Y3CTe2 [C2/c] by r²SCAN+rVV10 => ΔEf -1.21 eV atom⁻¹